{"formula": "monoclinic La5 Pd2 Pt5", "sg": "C2/m", "xc": "DFT-r2SCAN", "average volume per atom [Å3/atom]": 23.9}
{"formula": "tetragonal Al1 Hf1 Pt6", "sg": "P4/mmm", "xc": "DFT-r2SCAN", "average volume per atom [Å3/atom]": 15.4}
{"formula": "orthorhombic In3 La7 N2", "sg": "Cmmm", "xc": "DFT-r2SCAN", "average volume per atom [Å3/atom]": 27.6}
{"formula": "orthorhombic Ni2 Ti1 Zr2", "sg": "Immm", "xc": "DFT-r2SCAN", "average volume per atom [Å3/atom]": 16.8}